Calculated properties

DFT (r2SCAN) gives an O atom (bonded to 1 In and 2 Ga; 2.92 Å from the defect) at interstitial H (charge +1; as a hydroxyl; nearest metals In at 2.5 Å, In at 2.6 Å, In at 2.7 Å, Ga at 2.8 Å and Ga at 2.8 Å) in In-Ga-O in the amorphous phase (In:Ga at. ratio 1:1) (remark: such values missed their lab check; a learned potential made the glass; includes a lasting rearrangement of the glass) a quadrupole coupling C_Q of ¹⁷O of 6.10 MHz and a field-gradient asymmetry η of 0.16.

r2SCAN with semicore states gives a Zn atom (bonded to 4 O at 1.94 to 2.06 Å) in In-Zn-O in the amorphous phase (In:Zn at. ratio 2:1) (pristine structure from quench run 8) (remark: such values missed their lab check; a learned potential made the glass; the sign means little, as η is near 1) a quadrupole coupling C_Q of ⁶⁷Zn of 16.8 MHz.

rev-vdW-DF2 predicts that the reaction Ir(EtCp)(CO)2* → Ir(CO)2* + (EtCp)* on Ir(111) precovered with 5.6 CO per nm² (1.61 nm² cell) (remark: this method missed its lab check on clean surfaces' barriers; it binds differently on the clean surface) has an energy of the transition state less that on the clean surface, both relative to the gas of 0.84 eV.

HISS gives F on O's site in amorphous Ga-Zn oxide (Ga:Zn = 2:1) (at an O site originally bonded to Ga at 1.81 Å, Ga at 1.88 Å, Zn at 1.99 Å, Fermi level at the conduction band minimum, against ½F2 and ½O2) (remark: a learned potential made the glass; not checked against measurements; one site in one model; includes a lasting rearrangement of the glass) a formation energy (charge +1) of 0.30 eV.

r2SCAN+rVV10 on r2SCAN geometries gives (111) cleavage with Fe replacing Rh atoms at the fracture plane in cubic Rh (Fm-3m) (Γ_Fe = 4.0 nm⁻² (1 per 4 primitive 2D cells), cell charge q = 0, cleaved between atomic planes spaced by 2.19 Å) (remark: not checked against measurements; r2SCAN probably overstates the clean faces' magnetism) a change in the rigid work of separation per Fe atom (from the pure crystal's) of -0.01 eV, a peak traction (in rigid separation, estimated at r2SCAN's peak opening) of 36.3 GPa and a relative change in the peak traction (from the pure crystal's, estimated at r2SCAN's peak opening) of -2.1 %.

rev-vdW-DF2 predicts that the reaction Al(CH3CH(CH2)CH3)2(dmap)* → Al(CH3CH(CH2)CH3)(dmap)* + CH3CH(CH2)CH3* on Al-terminated NiAl(100) (dmap: 1-dimethylamino-2-propoxide) (remark: this method missed its lab check) has an activation barrier from the adsorbed reactant of 0.41 eV and an energy of the transition state relative to the gas-phase reactant of -2.20 eV.

ωB97M-V/SMD//B3LYP-D4 predicts that the aqueous-phase reaction of HF, with H3O⁺, on Ge(OH)3-F that breaks its Ge-F bond (3 more waters included explicitly, 1 mol dm⁻³ etchant with its components already associated, proceeds associatively, not by the lowest path found) (remark: this method missed its lab check) has a Gibbs energy barrier at 25 °C (largest rise from the reactants or any minimum reached first) of 39.5 kJ/mol.

hybrid DFT (HSE06) gives the point defect K_Al in 2H-AlN (net magnetization 0 μB (q = +2), 1 μB (q = +1)) (remark: the spin is unsure; may be a broken-symmetry spin state; the carrier changes its orbital on the way; such barriers missed their lab check, and real ones can be far lower) a classical capture barrier from the configuration-coordinate curves (hole capture at charge +1) of 0.01 eV and a Marcus capture barrier (hole capture at charge +1) of 0.00 eV.

hybrid DFT (HSE06) gives a Sn_In-W_In pair in monoclinic indium gallium zinc oxide (InGaZnO4) (P2/m) (with cation order, pair on In (6×O, ⟨d⟩ = 2.19 Å) and In (6×O, ⟨d⟩ = 2.19 Å), m = 1 μB (q = +3), 2 μB (q = +2), metastable structure for q = +2) (remark: the pair isn't bound at some charges; such energies were too low in their lab check) a vertical photoionization energy (electron release from charge +2) of 1.64 eV and a vertical emission energy if radiative (hole capture at charge +2) of 1.38 eV.

LAK on r2SCAN geometries gives an In atom (bonded to 5 O at 2.05 to 2.34 Å) in In-Ga-O in the amorphous phase (In:Ga at. ratio 2:1) (pristine structure from quench run 3) (remark: such values missed their lab check, which had only other elements; a learned potential made the glass) a quadrupole coupling C_Q of ¹¹⁵In of -259 MHz.

DFT (PBEsol) predicts that cubic SiC (F-43m) (under uniaxial tension along [211], all other stress components relaxed) has a true tensile stress (at 15% tensile strain) of 49.1 GPa, a true tensile stress (at 17.5% tensile strain) of 50.7 GPa and a true tensile stress (at 20% tensile strain) of 49.4 GPa.

HSE06 on r2SCAN geometries gives crystalline GaAlAs2 (P-4m2) with 6.8×10²⁰ cm⁻³ of S impurities at 3.12% As-site occupancy (ordered alloy, periodically repeated neutral dopants, lattice constants fixed at the undoped r2SCAN values, no SOC) (remark: not checked against measurements) a shift on doping of the lowest level into which the conduction band edge splits of -0.264 eV, a spectral weight of the lowest level into which the conduction band edge splits of 27 %, a shift on doping of the second-lowest level into which the conduction band edge splits of -0.048 eV, a spectral weight of the second-lowest level into which the conduction band edge splits of 49 %, a shift on doping of the third-lowest level into which the conduction band edge splits of 0.012 eV and a spectral weight of the third-lowest level into which the conduction band edge splits of 19 %.

RPBE//rev-vdW-DF2 gives the reaction Pt(CH3)3(Cp)* → Pt(CH3)3* + (Cp)* on Si-terminated PtSi(011) (axes b < a < c) precovered with 5.7 Cl per nm² (1.58 nm² cell) (remark: the surface itself rearranges; the layer rearranges into a higher form than its reference, and a lower one may exist; DFT didn't follow the whole path; the reactant is unbound in this method, so this means little) an activation barrier from the adsorbed reactant of 2.03 eV.

rev-vdW-DF2 with HSE06 band edges predicts that the point defect Nb_Y in monoclinic yttrium aluminum nitride (YAl3N4) (Cm) (chemically ordered alloy, elemental reservoirs (Δμi = 0 for all species)) (remark: not checked against measurements) has a formation energy with Fermi level in mid gap of 0.01 eV and a most stable charge with Fermi level in mid gap of 2 e.

DFT (r2SCAN) predicts that an O atom (bonded to 1 In and 3 Zn; 2.92 Å from the defect) at interstitial H (charge -1; as a hydroxyl; nearest metals Zn at 2.2 Å, In at 2.5 Å, Zn at 2.5 Å, Zn at 2.6 Å and Zn at 2.7 Å) in In-Zn-O in the amorphous phase (In:Zn at. ratio 1:2) (remark: such values missed their lab check; a learned potential made the glass; it may ionize in a larger cell; metals trap two of the electrons, and in HSE06 such forms are almost never as stable as charge +1; includes a lasting rearrangement of the glass) has a quadrupole coupling C_Q of ¹⁷O of -1.54 MHz and a field-gradient asymmetry η of 0.75.

DFT (r2SCAN) gives diffusion of interstitial Fe in trigonal vanadium nitride (V2N) (P-31m) a Bader charge of Fe (at the transition state) of -0.38 e, a magnetic moment of Fe (at the transition state) of 1.06 μB, a relaxation volume (at the transition state) of 11.5 Å³, a shortest Fe-V distance (at the transition state) of 1.96 Å and a shortest Fe-N distance (at the transition state) of 2.12 Å.